compound & space group & case & functional & total magnetic moment per cell [μB] & maximum local spin moment [μB] \\
\hline
Zn$_{2}$CrAl$_{3}$O$_{8}$ & R-3m & neutral $\mathrm{V_{Al}}$, supercell size: 28 atoms & BLYP & 3 & 1.607 \\
Cs$_{4}$HClBr$_{2}$ & P2/m & $\mathrm{S_{Cl}}$, 1 out of 4 & r2SCAN+D4 & 0.999 & 0.871 \\